We ran optB88-vdW//r2SCAN+rVV10 on MoOF4 adsorbed on a full inhibitor layer of acetic acid (bound by AcOH + NH2* → C2H3O2* + NH3; 4.3 per nm²), less one molecule per cell, on amorphous Si3N4 with 4.3 NH2 and 4.3 NH per nm² (1.16 nm² cell) (remark: not checked against measurements; one patch of a glass that a learned potential made; the slab has a lower form) and found that its molecular E<sub>ads</sub>, negative for exothermic adsorption is -1.25 eV. When the (As<sub>Ge</sub>–V<sub>O</sub>) defect complex in rutile germanium dioxide (charge +1, atom: O with 1 As at 1.90 Å and 2 Ge at 1.90 to 1.97 Å, 1.9 Å from the defect) is calculated with r²SCAN, the ground-state Bader charge of O is -1.22 e and the Δq<sub>Bader</sub>(O) relative to the pristine bulk is 0.07 e. We ran harmonic transition-state theory on RPBE//rev-vdW-DF2 on the reaction NH3* + O* → NH2* + OH* on Al-terminated θ-CuAl2(001) and found that its log10 of the forward rate constant in site⁻¹ s⁻¹ at 200 °C and unit coverages is 2.2, its log10 of the forward rate constant in site⁻¹ s⁻¹ at 300 °C and unit coverages is 4.0, its log10 of the forward rate constant in site⁻¹ s⁻¹ at 400 °C and unit coverages is 5.2 and its log10 of the reverse rate constant in s⁻¹ at 300 °C, per site at unit coverages is 7.6. We ran r²SCAN on an O atom (bonded to 1 Ga and 2 Zn at 1.86 to 1.98 Å) in a-GaZnO (Ga:Zn = 1:1) (defect-free, melt-quenched sample 2) (remark: such values missed their lab check; a learned potential made the glass) and found that its ¹⁷O quadrupole coupling C_Q (eQV_zz/h) is 5.30 MHz and its EFG asymmetry parameter η is 0.12. When a neutral Hf atom interacting with a neutral Ir atom in vacuum (spin treatment: unrestricted, state: lowest found) is calculated with scalar-relativistic r2SCAN, the ⟨S**2⟩ at r = 1.6 Å is 0.76, the ⟨S**2⟩ at r = 1.8 Å is 0.76 and the ⟨S**2⟩ at r = 2 Å is 0.77. We ran HSE06 on r2SCAN geometries on a Zn atom (bonded to 4 O; 3.34 Å from the defect) at an O vacancy holding one H (charge +1; as H on metal; the missing O was bonded to 1 In, 2 Ga and 1 Zn; nearest metals Ga at 2.0 Å, Ga at 2.0 Å, Zn at 2.1 Å, In at 2.4 Å and Zn at 3.7 Å) in low-density amorphous InGaZnO<sub>4</sub> (5.24 g/cm³) (remark: such values missed their lab check; a learned potential made the glass; the structure isn't a minimum in HSE06) and found that its ⁶⁷Zn quadrupole coupling C_Q (eQV_zz/h) is -24.7 MHz. We ran optB88-vdW//rev-vdW-DF2 on COOH(ads) on Ru(0001) with an initial EtCp coverage of 1.3 per nm² (slab area 1.59 × 10⁻¹⁴ cm² per cell) (remark: the same calculation in rev-vdW-DF2 missed its lab check on clean surfaces; the clean surface's cell may differ in width) and found that its E<sub>ads</sub> − E<sub>ads</sub>(clean surface), positive if weaker is -0.16 eV. We ran RPBE on diffusion of the pair of substitutional Fe and a vacancy on Ti sites along the Σ5 (310)[001] symmetric tilt grain boundary in rock-salt TiN (remark: not checked against measurements) and found that its migration barrier along [001] is 2.77 eV, its migration barrier along [1-30] is 2.74 eV, its lowest activation energy for migration along the boundary minus that in the bulk is -0.03 eV and its migration barrier in the easiest direction minus the bulk's, plus the segregation energy is -1.15 eV. We ran transition-state theory on optB88-vdW//r2SCAN+rVV10 (no better than guessing on published processes) on the initial uptake of MoCl5 after the inhibitor aniline (100 Pa; a full layer wherever it stays) on bare Mo(110) versus amorphous Si3N4 with 4.3 NH2 and 4.3 NH per nm² (precursor at 10 Pa) (remark: r2SCAN+rVV10 missed its lab check on sticking probabilities; first steps on ideal surfaces, not a film's selectivity; one patch of a glass that a learned potential made; the limits are for a further step that takes 1 s or no time; the slab has a lower form; this approach missed its lab check on selectivity; uptake on Si3N4 may be too high) and found that its lower limit of log_10[R<sub>uptake</sub>(Mo(110))/R<sub>uptake</sub>(Si<sub>3</sub>N<sub>4</sub>)] at 400 °C is -1.4 and its upper bound for the uptake rate on Mo(110) relative to that on Si<sub>3</sub>N<sub>4</sub>, as log10, at 400 °C is 0.0. We ran HSE06 + one-dimensional multiphonon theory on the point defect Co<sub>i</sub> in silicon (Si) (total magnetic moment 2 μB for q = +1 and 1 μB for q = 0) (remark: the spin is unsure; a lower electronic state was found; other routes probably dominate; such values missed their lab check badly, and real capture can be far faster) and found that its direct multiphonon electron capture cross-section at 300 K, charge state +1 is 8.7e-15 cm², its direct multiphonon electron capture cross-section at 150 K, charge state +1 is 1.4e-14 cm², its direct multiphonon electron capture cross-section at 450 K, charge state +1 is 5.8e-15 cm², its nonradiative electron capture coefficient at 300 K, direct multiphonon emission, for a center initially in charge state +1 is 1.8e-07 cm³/s and its activation energy of the electron capture cross-section near 300 K, charge state +1 is -0.02 eV. We ran PBEsol on amorphous TiSi2 (melt-quenched) (remark: a learned potential made the glass) and found that its minimum Ti–Ti interatomic distance is 2.66 Å, its shortest Ti–Si nearest-neighbor distance is 2.40 Å and its minimum Si–Si interatomic distance is 2.29 Å. We ran optB88-vdW//r2SCAN+rVV10 on the reaction [C3H8N]* + HfCp(NMe2)3 → NMe2* + [C3H8N]Hf(C5H5)(NMe2)2* (HfCp(NMe2)3 = (cyclopentadienyl)tris(dimethylamido)hafnium) at a full inhibitor layer of trimethylamine (bound by NMe3 → C3H8N* + ½ H2; 3.4 per nm²) on W(110) (clean surface) (1.48 nm² of surface per supercell) (remark: not checked against measurements; from a constrained structure, not a true saddle) and found that its transition-state energy relative to the separated reactants is 2.52 eV and its activation barrier from the adsorbed state is 3.39 eV. When the gas-phase ion-pair formation e⁻ + AlCl2(NMe3) → AlCl(NMe3)⁺ + Cl⁻ + e⁻ is calculated with PBE0-D3(BJ)//ωB97X-D3(BJ) (remark: not checked against measurements), the 0 K thermochemical limit for the reaction is 7.09 eV. When the O atom (of those within 4 Å) whose 1s level changes most at an O vacancy (charge +2) in amorphous In-Ga-Zn-O (In:Ga:Zn = 1:1:2) is calculated with r2SCAN with a full core hole (remark: such values missed their lab check; a learned potential made the glass; some sites aren't minima in HSE06; most sites include a lasting rearrangement of the glass), the O K-edge XAS onset energy averaged over 16 sites (at a cross section of 0.25 Mb, broadened by 1 eV, aligned to the experimental ZnO peak) is 531.78 eV, the 16-site minimum of the O K-shell photoabsorption threshold E<sub>th</sub> (0.25 Mb crossing, 1 eV smearing, calibrated to the experimental ZnO peak position) is 530.92 eV, the photon energy at which the O K-edge absorption cross-section rises to 0.25 Mb (highest of 16 sites, 1 eV broadening, calibrated on the experimental ZnO peak) is 532.76 eV, the SD (1σ) of the O K-edge XANES onset energy over 16 sites is 0.52 eV, the mean O K-edge centroid energy for 16 sites (528–548 eV window, 1 eV broadening, calibrated against the experimental ZnO peak) is 538.44 eV and the spectral centre of mass of the O K-edge absorption (528 to 548 eV, 1 eV smearing, calibrated using the measured peak of ZnO, minimum among 16 sites) is 538.04 eV. When the (C<sub>O</sub>–Hf<sub>Si</sub>) defect complex in low quartz (silica) (charge +1, C1 symmetry, local vibrational mode: the only one, mainly a stretch of O-C) is calculated with RPBE at r2SCAN's lattice (remark: its lab check passed, but had no case like this), the harmonic wavenumber is 1284 cm⁻¹. When a Si DB with three C nearest neighbours near the interface of SiO<sub>2</sub>/4H-SiC, polar faces (0.8 Å into the 4H-SiC from interface 1, the Si face, (0001), of 4H-SiC against SiO2, total charge 0, reaction: Si• + H2 → Si-H + H) is calculated with HSE06 (remark: one path at one site in one model; the released atom ends up bonded, not free; this method missed its lab check), the formation energy of the initial state from the neutral dangling bond and gas-phase H<sub>2</sub> is 0.12 eV, the E<sub>TS</sub> − E(DB⁰) − E(H<sub>2</sub>, gas) is 1.03 eV, the energy of the final state with respect to the neutral dangling bond plus free H<sub>2</sub> is -1.03 eV and the E(separated products) − E(separated reactants) is 0.91 eV. When polar orthorhombic (Pca21) Hf0.5Zr0.5O2 with Ca on 3.12% of the cation sites and compensating vacancies on 1.56% of the O sites ((111) film at 0% biaxial strain, one quasi-random Zr16Hf15CaO63 cell) is calculated with r²SCAN (remark: not checked against measurements), the cell parameter a is 5.267 Å, the lattice constant b is 5.060 Å and the lattice parameter c is 5.098 Å. When an O atom (bonded to 2 Al at 1.70 to 1.77 Å with an angle of 133°; 2.2 Å from the defect's centre; 2.2 Å into the amorphous Al2O3 from the interface) at an O vacancy (charge 0; 0.4 Å into the amorphous Al2O3 from the interface) in a stack of amorphous Al<sub>2</sub>O<sub>3</sub> film on amorphous InGaZnO<sub>4</sub> is calculated with HSE06 ΔSCF (remark: atoms' shifts narrowly missed their lab check; one small model of the interface; includes a wider rearrangement of the stack; the band offset between the layers probably has the wrong sign; not converged with the cell's size), the O 1s chemical shift from the average binding energy in the bulk-like region of the amorphous InGaZnO<sub>4</sub> in the absence of the defect is -0.54 eV. When Nb on Hf's site next to a vacancy of O in monoclinic HfO2 [P21/c] (on the O site with 3 Hf neighbours at a mean 2.08 Å, net spin 0 μB at charge +3 and 1 μB at charge +2) is calculated with HSE06 (remark: the pair isn't bound at some charges), the (3+/2+) defect level above the top of the valence band is 3.07 eV and the (3+/2+) defect level below the bottom of the conduction band is 2.65 eV. We ran one-shot HSE06 on r2SCAN+rVV10 orbitals and geometries on a free-standing (110) film of 8 cation layers cut from polar orthorhombic (Pca21) ZrO2 (polar axis c, with 1 × (O replaced by 2 F) on each face per 37 Å² cell) (remark: this method missed its lab check; the k-mesh can miss a band edge) and found that its ionization energy from the bulk VBM averaged over both surfaces is 8.96 eV. We ran HSE06 on N on O's site in theta-Al2O3 [C2/m] (charge +2, spin 1/2, on the O site with 3 Al at a mean 1.83 Å, about C1 symmetry, nucleus: O with 3 Al at 1.76 to 1.87 Å, 2.56 Å from the atom with the most spin) and found that its N<sub>p</sub>↑ − N<sub>p</sub>↓ in the atom's PAW sphere is 0.021 electrons. We ran r2SCAN+rVV10 on the etch step (*Si)SiCl3 + HCl(g) → *SiH + SiCl4(g) (HCl breaking the last Si-Si back bond; once the site has reacted with 2 Cl2) on Si0.5Ge0.5(100)-(2×1), with one Cl on each dimer atom (1.22 nm² cell) (remark: includes the strain of a crowded layer; one random arrangement of the alloy; other bonds change too; the saddle covers only a later part of the step) and found that its ΔZPE‡ (relative to the start of the reaction path) is -0.06 eV and its ΔZPE‡ (separated reactants → TS) is -0.04 eV. When W adatom on a free-standing 1H-WSe<sub>2</sub> monolayer containing a single top-layer Se vacancy (relaxed adsorption geometry, approach from above, periodic sheet of 80 atoms) is calculated with r2SCAN+rVV10, the E<sub>HOMO</sub> − E<sub>vac</sub> (atom side) is -4.50 eV and the lowest unoccupied level relative to vacuum on the atom side is -3.95 eV. We ran RPBE ΔSCF on r2SCAN+rVV10 geometries on a C atom (in C4H10AlO; bonded to H, O and 2 C) of reacted AlMe2(OiPr) (split into C4H10AlO (on Rh) and CH3 (on Rh)) on bare Rh(111) slab (coverage = 1.01/nm2) (remark: its lab check passed, but had no case like this; other products may be lower) and found that its binding energy of the C 1s photoemission line (zero at the Fermi level, calibrated using one measured line) is 286.14 eV. We ran HSE06 on Pb<sub>3</sub>AgZr<sub>5</sub> [#193] (relaxed using the r2SCAN functional) and found that its a-axis ρ₀λ figure of merit in the constant-mean-free-path approximation is 49.7 ×10⁻¹⁶ Ω m², its c-axis ρ₀λ figure of merit in the constant-mean-free-path approximation is 10.8 ×10⁻¹⁶ Ω m² and its resistivity × mean free path (constant MFP, based on direction-averaged conductivity) is 22.6 ×10⁻¹⁶ Ω m². We ran optB88-vdW//r2SCAN+rVV10 on the reaction N-H* + MoF6 → N-MoF5* + HF on a-Si<sub>2</sub>N<sub>2</sub>O with NH<sub>2</sub>, OH and NH surface densities of 1.7, 3.4 and 3.4 nm⁻² (1.18 nm² of surface per supercell) (remark: not checked against measurements; its edge-sharing tetrahedra may be unusually reactive; one patch of a glass that a learned potential made; other bonds change too; the slab has a lower form) and found that its overall reaction energy, separated reactants to separated products is -0.03 eV. We ran r2SCAN with a full core hole on an O atom (neighbours Ga at 1.82 Å (which has 4 O), In at 2.04 Å (4 O), In at 2.16 Å (5 O)) in a-InGaO (In:Ga = 1:1) (1 eV broadening applied, energies calibrated with the experimental ZnO peak, for defect-free quenched realization 2 after reorganising to a lower-energy structure) (remark: such values missed their lab check; a learned potential made the glass) and found that its O K-edge XANES onset energy at σ = 0.25 Mb is 532.19 eV, its O K-edge absorption centroid position in the 528–548 eV window is 538.34 eV, its E<sub>peak</sub> (O K-edge XAS, peak 1 of 3) is 534.7 eV, its energy of the 2nd of 3 peaks in the O K-edge XANES is 537.5 eV and its energy of the 3rd of 3 absorption maxima at the oxygen K edge is 543.0 eV. We ran optB88-vdW//rev-vdW-DF2 on H<sub>2</sub> adsorbed on Ir(111) with a precoverage of 1.9 CH<sub>2</sub>CHCH<sub>2</sub> nm⁻² (slab area 1.03 × 10⁻¹⁴ cm² per cell) (remark: the same calculation in rev-vdW-DF2 missed its lab check on clean surfaces) and found that its ΔE<sub>ads</sub> (negative for stable adsorption) is -0.10 eV and its E<sub>ads</sub> − E<sub>ads</sub>(clean surface), positive if weaker is -0.04 eV. We ran ωB97X-D3(BJ) on the entrance-channel complex of the gas-phase VCl<sub>4</sub> + Al(CH<sub>3</sub>)<sub>3</sub> → V(CH<sub>3</sub>)Cl<sub>3</sub> + Al(CH<sub>3</sub>)<sub>2</sub>Cl exchange reaction (2S+1 = 2) and found that its separation of the aluminum and chlorine atoms between which the reaction forms a bond is 2.66 Å and its Al-Cl Mayer bond order (bond formed by the reaction) is 0.21. When the gas-phase reaction WF6 + cyclo[NHSiH2NHSiH2] → W(NHSiH2NHSiH2F)F5 (second reactant: a molecular model of a silazane ring of two Si; surface modeled: silicon nitride) is calculated with ωB97X-D3(BJ) (remark: a structure keeps a stray imaginary mode), the length of the reacting Si–N bond in the second reactant is 1.73 Å, the BO_Mayer(Si–N) of the reacting bond in reactant 2 is 1.05 and the reaction-site Si charge in the second reactant from Hirshfeld population analysis is 0.42 e. We ran ωB97X-D3(BJ) on the transition state of the gas-phase silylation Ir(CH2CHCHCH2)Cp + SiH4 → Ir(CH2CHCHCH2)(SiH3) + CpH (singlet path, step 2 of 2) and found that its distance between the Ir and C atoms whose bond is broken in the reaction is 2.10 Å, its Mayer bond order of the Ir–C bond broken in the reaction is 1.23, its distance between the H and Si atoms whose bond is broken in the reaction is 2.37 Å, its Mayer bond order of the H–Si bond broken in the reaction is 0.12, its separation of the iridium and silicon atoms between which the reaction forms a bond is 2.36 Å and its Ir-Si Mayer bond order (bond formed by the reaction) is 0.82. When a Ga atom (bonded to 4 O; 2.91 Å from the defect) at an O vacancy holding one H (charge -1; as H on metal; the missing O was bonded to 1 In, 1 Ga and 2 Zn; nearest metals Ga at 1.5 Å, Zn at 1.9 Å, Zn at 2.6 Å, In at 2.7 Å and Ga at 3.6 Å) in amorphous In-Ga-Zn-O (In:Ga:Zn = 1:3:2) is calculated with r²SCAN (remark: not checked against measurements; a learned potential made the glass; it may ionize in a larger cell; metals trap two of the electrons, and in HSE06 such forms are almost never as stable as charge +1; without the cell's charged background, about 0.2 eV higher per unit of positive charge; with the core hole its sign may differ), the Ga 1s binding energy shift in the initial-state approximation, relative to the Ga mean in the pristine film is -0.15 eV and the Ga 1s binding energy shift in the initial-state approximation, relative to the same atom without the defect is -0.24 eV.